Simulation summary

Compound, Symmetry, Functional, Theoretical largest energy gap near the Fermi level [eV], Theoretical ε(lowest unoccupied) − ε(highest occupied) [eV]
Al2PAs, P-4m2, r²SCAN, 1.799, 1.799